Q: What does r2SCAN+U give for FeGa2VO6 (C2/c)?
A: The avg. Bader vol. (Fe) is 9.4 Å³, the avg. Bader vol. (Ga) is 8.6 Å³, the avg. Bader vol. (V) is 6.9 Å³ and the avg. Bader vol. (O) is 12.7 Å³.

Task: estimate the DFT (r2SCAN) result for Li2Pt3S4 (P2_1/c).
Answer: avg. Bader vol. (Li) 3.4 Å³, avg. Bader vol. (Pt) 20.3 Å³ and avg. Bader vol. (S) 19.7 Å³

Q: What does DFT (r2SCAN) give for La2Ni4GaAs3 (P-4m2)?
A: The avg. Bader vol. (La) is 20.3 Å³, the avg. Bader vol. (Ni) is 13.7 Å³, the avg. Bader vol. (Ga) is 15.3 Å³ and the avg. Bader vol. (As) is 19.5 Å³.

Q: What does DFT (r2SCAN) give for SrAu2Si2 (I4/mmm)?
A: The avg. Bader vol. (Sr) is 17.6 Å³, the avg. Bader vol. (Au) is 23.4 Å³ and the avg. Bader vol. (Si) is 17.4 Å³.